DFT results

Within a mean-field microkinetic model on optB88-vdW//rev-vdW-DF2 (worse than guessing on published processes), thermal atomic layer deposition of NiSi₂ from Ni(CH₂CHCH₂)₂ followed by SiH₃Cl on the Si-terminated NiSi₂(111) surface (doses: 10 Pa for 2 s then 100 Pa for 10 s, with 5 s purges) (remark: this model missed its lab check; growth from the precursor alone may be false; the model has no sink for the precursor's carbon, so any that stays limits growth; saturation is unsure, as dense layers rebuild the surface; unlimited, CVD-like growth from an endless supply of gas, off the film's composition, with solid C favoured) is found to have a net growth per cycle (GPC) of Ni at 400 °C of 420 atoms/nm² and a net growth per cycle (GPC) of Si at 400 °C of 16 atoms/nm².
thermally activated atomic layer deposition of NiSi on (111)-oriented, Ni/Si-terminated NiSi via alternating pulses of Ni(acac)2 (first) and Si₃H₈ (second) (doses: 10 Pa for 2 s then 100 Pa for 10 s, with 5 s purges, acac: acetylacetonate) was studied in a mean-field microkinetic model on RPBE//rev-vdW-DF2 (worse than guessing on published processes) (remark: this model missed its lab check; growth from the precursor alone may be false; the model has no sink for the precursor's carbon, so any that stays limits growth; saturation is unsure, as dense layers rebuild the surface; no growth of NiSi; that may be false, as this functional puts deposition too far uphill; not yet steady), where its net growth per cycle (GPC) of Ni at 100 °C equals 0.00 atoms/nm², its net growth per cycle (GPC) of Si at 100 °C equals 0.00 atoms/nm², its net growth per cycle (GPC) of Ni at 200 °C equals 0.00 atoms/nm² and its net growth per cycle (GPC) of Si at 200 °C equals 0.00 atoms/nm².